DFT results

YPd3O4 (Pm-3n) was studied in DFT-PBEsol, where its D_calc equals 8.15 g/cc, its ΔE vs. competing phases equals 103 meV per atom and its electronic density of states at the Fermi level N(EF) equals 0.43 per eV per atom.

Within DFT-r2SCAN, cubic Ho₇FeNi₈Sb₈ (F4̄3m) is found to have a D_calc of 9.03 g/cc and a ΔE vs. competing phases of 41 meV per atom.

When SiP (Cmc21) is measured, the density is 2.4 g/cm³ (powder). Within DFT-r2SCAN, SiP (I4/m) is found to have a D_calc of 2.31 g/cc, a ΔE vs. competing phases of 28 meV per atom and a cohesion energy of 4.18 eV/atom.

Within DFT-r2SCAN, tetragonal LiMgAs (I4̄m2) is found to have a D_calc of 3.02 g/cc and a cohesion energy of 2.92 eV/atom.

Within DFT-r2SCAN, monoclinic Mg₄HfS₆ (C2/m) is found to have a D_calc of 3.69 g/cc, a ΔE vs. competing phases of 32 meV per atom and a cohesion energy of 4.49 eV/atom.

Experimentally, TeO2 (P41212) has a cohesive energy of 241.8 kcal/mol. Experimentally, TeO2 (phase not stated) has a density of 5.91 g/cm³ (one of two forms listed, form not named). orthorhombic TeO₂ (Pnma) was studied in DFT-r2SCAN, where its D_calc equals 5.92 g/cc, its ΔE vs. competing phases equals 74 meV per atom and its cohesion energy equals 3.63 eV/atom.

monoclinic RaIn₄Se₇ (C2/c) was studied in DFT-r2SCAN, where its D_calc equals 4.98 g/cc, its ΔE vs. competing phases equals 60 meV per atom and its cohesion energy equals 3.35 eV/atom.

rhombohedral Au₂In₄Bi (R3̄m) was studied in DFT-r2SCAN, where its D_calc equals 9.78 g/cc, its ΔE vs. competing phases equals 72 meV per atom, its cohesion energy equals 2.87 eV/atom and its electronic density of states at the Fermi level N(EF) equals 0.39 per eV per atom.